Q: What does HSE06 hybrid DFT give for ScMn2Ga4 (space group I4/mmm)?
A: The density of states within about 0.2 eV of the Fermi level is 0.440 states/eV per atom, the spin polarisation near the Fermi level is -3.45 % and the largest spin moment on one atom is 4.047 μB.

Q: What does DFT (PBEsol) give for tetragonal LaMn2GeSi (space group I4mm, No. 107) ((001) biaxial strain, ε = +1.5%)?
A: The density of states within about 0.2 eV of the Fermi level is 0.635 states/eV per atom, the spin polarisation near the Fermi level is -18.17 %, the largest spin moment on one atom is 1.908 μB, the magnetocrystalline anisotropy (positive for an easy axis) is 0.390 meV/atom, the magnetocrystalline anisotropy per volume (positive for an easy axis) is 3.637 MJ/m³ and the orbital moment of the most magnetic element is 0.029 μB.

Q: What does SOGGA11 give for orthorhombic MnCoBi3 (space group Cmmm, No. 65)?
A: The density of states within about 0.2 eV of the Fermi level is 0.658 states/eV per atom, the spin polarisation near the Fermi level is -12.22 % and the largest spin moment on one atom is 3.666 μB.

Task: estimate the HSE06 hybrid DFT result for FeB-type TiSi (space group Pnma) (+1.2% shear strain between [001] and [100]).
Answer: density of states within about 0.2 eV of the Fermi level 0.207 states/eV per atom

Task: estimate the HISS result for ReRu2Sb (space group I4/mmm).
Answer: density of states within about 0.2 eV of the Fermi level 0.599 states/eV per atom and mean Fermi velocity 4.178 10⁵ m/s

Q: What does r2SCAN meta-GGA give for Mo5Ga2C3 (space group R-3m)?
A: The density of states within about 0.2 eV of the Fermi level is 0.609 states/eV per atom.

Task: estimate the DFT (PBEsol) result for RuFeCo4 (space group Pmmm).
Answer: density of states within about 0.2 eV of the Fermi level 1.473 states/eV per atom, spin polarisation near the Fermi level -19.87 %, largest spin moment on one atom 2.458 μB and orbital moment of the most magnetic element 0.061 μB

Task: estimate the rSCAN result for LaZnGa3 (space group I-4m2).
Answer: density of states within about 0.2 eV of the Fermi level 0.250 states/eV per atom

Task: estimate the DFT (PBEsol) result for rhombohedral BaCoZnAl (space group R3m, No. 160) ((11-20) biaxial strain, ε = +1.5%).
Answer: density of states within about 0.2 eV of the Fermi level 0.782 states/eV per atom, mean Fermi velocity 3.184 10⁵ m/s, energy relative to the unstrained cell 3.198 meV/atom and mean in-plane stress, positive in tension 1.541 GPa

Task: estimate the r2SCAN meta-GGA result for Mg3NbAu4 (space group P4/mmm).
Answer: density of states within about 0.2 eV of the Fermi level 0.388 states/eV per atom

Task: estimate the optB88-vdW result for monoclinic AlTaSe4 (space group P2/m, No. 10).
Answer: density of states within about 0.2 eV of the Fermi level 0.186 states/eV per atom

Q: What does rev-vdW-DF2 give for rhombohedral MoSe2 (space group R-3m, No. 166)?
A: The density of states within about 0.2 eV of the Fermi level is 0.352 states/eV per atom.